Calculated properties

crystal; space group; theory; remark; bulk modulus [GPa]
MnFe4PdNi4; No. 99; SevenNet-0 (machine-learned potential); -; 188
InGa2AlO6; C2/c; DFT (PBEsol); -; 172
ZnPb3S4; No. 221; DFT (PBEsol); -; 63
Ta2VO6; Cm; MACE-MPA-0 (machine-learned potential); -; 174
NbSe2H; No. 160; PET-MAD-S 1.6+D3(BJ) (machine-learned potential); -; 45
Cd2Ge2PAs3; No. 5; PET-OMat-S (machine-learned potential); -; 53
NiRhF6; P312; r2SCAN meta-GGA; -; 87
LaPd8In2; No. 2; DFT (PBEsol); doubtful: it relaxed to a cell whose proportions differ from the given one's by over 8%; 142
EuAgCuGe2; F222; MACE-MPA-0 (machine-learned potential); -; 68
Hf5ZrZn2O2; Amm2; DFT (PBEsol); -; 157
Ir3RhAl12; No. 44; PET-MAD-S 1.6 (machine-learned potential); -; 137
CaSn2Te3; No. 71; DFT (PBEsol); -; 45